DFT results

β-Si3N4(0001) surface with 6.0 NH2 and 6.0 NH groups per nm², N atom (in ClH4HfN2; bonded to 2 H and Hf; one of 2 alike) of the adsorbed product of the step N-HfCl2(NH2)* + NH3 → N-HfCl(NH2)2* + HCl (earlier: HfCl4 binds at N-H and loses Cl as HCl, then NH3 replaces the grafted group's Cl with NH2, releasing HCl), adsorbed at an areal density of 0.67/nm²
functional: r2SCAN on r2SCAN+rVV10 geometries
remark: the product may have lower forms
atoms-in-molecules (AIM) charge on N in the ground state: -1.39 e
final-state partial charge on N from Bader analysis, including the charge of the core hole: -1.28 e
gain in QTAIM electron population of the adsorbate due to the core hole (exaggerates the charge transfer): 0.21
spread of the N 1s initial-state shifts across like atoms (highest minus lowest): 0.25 eV